crystal  symmetry  system  experimental value  functional  remark  result
Ga$_2$PAs  -  (110)-oriented slab, roughly 10 angstroms thick  -  HISS  -  theoretical band gap 1.38 eV
orthorhombic MgCdS$_2$  Pmc2$_1$, no. 26  (010) surface, 21.1-Å-thick slab  -  GGA-PBEsol  -  surface energy 0.43 J/m2
rhombohedral Li$_6$UO$_6$  R$\bar{3}$m, no. 166  -  -  HSEsol  -  theoretical smallest direct gap 4.142 eV
PtPd3In4  R-3m  -  -  DFT-LDA  -  density of states within about 0.4 eV of the Fermi level 0.378 states/eV per atom
tetragonal Hf$_4$CuZn$_3$  P4/mmm, no. 123  neutral Hf-on-Zn antisite defect (Hf$_\text{Zn}$) (site 2 of 2), 32-atom host supercell, chemical potentials taken from the elemental phases  -  r²SCAN+SOC  doubtful: it includes the strain energy of another functional's geometry  defect formation energy 1.40 eV
tetragonal Ti$_2$MnIr$_2$CoAl$_2$  P$\bar{4}$m2, no. 115  neutral Ti vacancy (V$_\text{Ti}$), 32 atoms per supercell  -  PBEsol+DMFT  -  largest lasting moment of a d shell in the paramagnet 3.331 μB; largest instantaneous moment of a d shell 3.523 μB
trigonal NbMo$_2$Se$_2$Te$_4$  P3m1, no. 156  Sb on the Te site (Sb$_\text{Te}$) (site 3 of 4), 1 of 16 replaced  -  HSE  doubtful: the cells may differ in a second way, such as a distortion that only some of them made, so their differences needn't come from the stated change  density of states within about 0.4 eV of the Fermi level 0.408 states/eV per atom
orthorhombic Ru$_2$Cl$_5$I  Amm2, no. 38  -  -  r²SCAN  -  density of states within about 0.4 eV of the Fermi level 0.670 states/eV per atom
tetragonal Rb$_2$SrCaAs$_2$  P$\bar{4}$m2, no. 115  neutral Ca vacancy (V$_\text{Ca}$), 24 atoms per supercell  -  HSE  -  theoretical widest gap near the Fermi level 0.888 eV; theoretical gap between filled and empty levels 0.000 eV; net spin moment of the cell 2 μB; largest spin moment on one atom 0.198 μB
Y3ZnGa2  -  (110) film, about 10 Å thick, with In for the outermost Ga  -  GGA-PBEsol  -  work function 3.71 eV
VMo2CrO6  R3  neutral Mo interstitial, 40-atom cell  -  GGA-PBEsol  doubtful: the moment doesn't fit the electron count, so bands are partly filled on this k-mesh  net spin moment of the cell 1.762 μB; largest spin moment on one atom 1.026 μB
tetragonal Sc$_2$RuZn$_4$  P4/nmm, no. 129  Y on the Sc site (Y$_\text{Sc}$) (10-fold site), 1 of 8 replaced  -  r²SCAN  -  lattice constant a 6.761 Å; lattice constant c 5.001 Å; mean distance from the doped site to its 10 nearest neighbours 2.804 Å; change in volume per atom 2.125 %
cubic MoPd$_{12}$  Im$\bar{3}$, no. 204  (001) surface, 7.3-Å-thick slab  -  r²SCAN  -  work function 4.92 eV
pyrochlore In$_2$Ge$_2$O$_7$  -  -  In2Ge2O7 (C2/m): band gap 4.43 eV  ωB97X  -  theoretical widest gap near the Fermi level 8.163 eV; theoretical gap between filled and empty levels 8.163 eV
monoclinic Pb$_3$CdSnTe$_5$  Cm, no. 8  -  -  r²SCAN+SOC  doubtful: the gap is so narrow that the bands may be inverted  mean electron mass 0.18 m_e
tetragonal Hf$_5$NbIn$_2$  I4/mmm, no. 139  (100) surface, 4.3-Å-thick slab  -  r²SCAN  -  density of states within about 0.2 eV of the Fermi level 1.036 states/eV per atom
rhombohedral InGa$_3$P$_2$As$_2$  R3m, no. 160  Se on the P site (Se$_\text{P}$) (next to 3 Ga and 1 In), 1 of 8 replaced  -  r²SCAN  -  lattice constant a 4.047 Å; lattice constant c 39.44 Å; mean distance from the doped site to its 4 nearest neighbours 2.639 Å; change in volume per atom 2.140 %
trigonal LuAuAl  P31m, no. 157  In on the Al site (In$_\text{Al}$), 1 of 9 replaced  -  GGA-PBEsol  -  density of states within about 0.4 eV of the Fermi level 0.473 states/eV per atom
La3Rh2AgIn3  P-62m  (10-10) surface, 19.6 Å film  -  r²SCAN  -  work function 2.66 eV
trigonal Y$_2$ZrRh$_3$  P$\bar{3}$m1, no. 164  (10$\bar{1}$0) surface, 12.2-Å-thick slab  -  r²SCAN  -  mean distance to the nearest neighbour 2.779 Å; distance between the film's outermost nuclei 11.08 Å; shortest distance between two atoms 2.669 Å
orthorhombic ScNi$_5$Ga$_7$  Imm2, no. 44  Si on the Ga site (Si$_\text{Ga}$) (next to 7 Ga, 6 Ni and 1 Sc), 14.3% Si-doped  -  r²SCAN  -  lattice constant a 4.988 Å; lattice constant b 8.430 Å; lattice constant c 8.201 Å; mean distance from the doped site to its 14 nearest neighbours 2.802 Å; change in volume per atom -1.303 %
cryolite (Na$_3$AlF$_6$)  -  Pb on the Al site (Pb$_\text{Al}$), 1 of 4 replaced  -  GGA-PBEsol  -  theoretical widest gap near the Fermi level 4.027 eV; theoretical gap between filled and empty levels 0.276 eV
tetragonal Zr$_4$WZn$_3$  P4/mmm, no. 123  -  -  MACE-MPA-0 (machine-learned potential)  -  bulk modulus 116 GPa
orthorhombic In$_3$Ga$_2$Al$_3$N$_8$  Cmm2, no. 35  -  -  HSE  -  theoretical widest gap near the Fermi level 2.262 eV; theoretical gap between filled and empty levels 2.262 eV
rhombohedral VFeF$_6$  R$\bar{3}$, no. 148  Ni on the Fe site (Ni$_\text{Fe}$), 1 of 4 replaced  -  r²SCAN  -  lattice constant a 5.060 Å; lattice constant c 13.38 Å; mean distance from the doped site to its 6 nearest neighbours 1.993 Å; change in volume per atom -1.552 %
ZnAlPS  -  (11$\bar{2}$0)-oriented slab, about 13 Å thick, orientation given in the ordered crystal's axes, with arsenic in place of the outermost phosphorus  -  TASK  -  electron affinity 3.47 eV
rhombohedral SnZnGe$_2$O$_6$  R3, no. 146  neutral interstitial F (F$_\text{i}$), 40-atom host supercell, chemical potentials taken from the elemental phases  -  HSE  doubtful: it includes the strain energy of another functional's geometry  defect formation energy -1.17 eV
monoclinic SrGeSe$_3$  C2/m, no. 12  (001) surface, 4.7-Å-thick slab  -  r²SCAN  -  electron affinity 3.49 eV
trigonal CoPtF$_6$  P$\bar{3}$1c, no. 163  neutral Co vacancy (V$_\text{Co}$), 48 atoms per supercell  -  r²SCAN  -  net spin moment of the cell 17 μB; largest spin moment on one atom 2.907 μB
Cs2TcFCl5  I4mm  -  -  optB88-vdW  -  theoretical band gap 0.00 eV
tetragonal La$_2$Pd$_3$CuAl$_4$  P$\bar{4}$m2, no. 115  Ni on the Cu site (Ni$_\text{Cu}$), 1 of 4 replaced  -  HSE  -  substitution energy -0.32 eV
tetragonal TaRuRhGa  I$\bar{4}$m2, no. 119  (100) surface, 6.2-Å-thick slab  -  r²SCAN  -  mean distance to the nearest neighbour 2.635 Å; distance between the film's outermost nuclei 4.425 Å; shortest distance between two atoms 2.613 Å